DFT (PBEsol) predicts that MnFe3C4 in No. 25 has a softest optical mode frequency at q = 0 (negative if unstable) of -339.0 1/cm. PET-MAD-S 1.6 (machine-learned potential) predicts that Nb3MoC4 in R-3m has a softest optical mode frequency at q = 0 (negative if unstable) of 42.16 1/cm. SevenNet-l3i5 (machine-learned potential) predicts that SrIn2SnO6 in No. 148 has a softest optical mode frequency at q = 0 (negative if unstable) of 92.70 1/cm. MACE-MPA-0 (machine-learned potential) gives CaAgZnSi2 in No. 119 a softest optical mode frequency at q = 0 (negative if unstable) of 69.42 1/cm. PET-OMat-S+D3(BJ) (machine-learned potential) predicts that Sc4In3N7 in No. 107 has a softest optical mode frequency at q = 0 (negative if unstable) of 77.22 1/cm. DFT (PBEsol) predicts that Ti2Co3NiSi4 in C222 has a softest optical mode frequency at q = 0 (negative if unstable) of 105.6 1/cm. PET-OMAD-S (machine-learned potential) gives Au7In2Ga2 in No. 12 a softest optical mode frequency at q = 0 (negative if unstable) of 22.24 1/cm. SevenNet-0 (machine-learned potential) gives ordered PbMg0.5Hg0.5S2 in No. 25 a softest optical mode frequency at q = 0 (negative if unstable) of -92.61 1/cm. PET-OMAD-S (machine-learned potential) gives Li3MgGa4 in No. 115 a softest optical mode frequency at q = 0 (negative if unstable) of -91.76 1/cm. DFT (PBEsol) predicts that ordered CaZn2Al0.5Ga1.5 in No. 21 has a softest optical mode frequency at q = 0 (negative if unstable) of 62.94 1/cm. r2SCAN meta-GGA gives L12 PtCu3 a softest optical mode frequency at q = 0 (negative if unstable) of 141.7 1/cm. DFT (PBEsol) gives RbLuO2 in No. 166 a softest optical mode frequency at q = 0 (negative if unstable) of 70.22 1/cm, an average high-frequency dielectric constant of 3.885, a long-wavelength refractive index n∞ averaged over polarisation directions of 1.971 and an extraordinary minus ordinary refractive index of -0.112.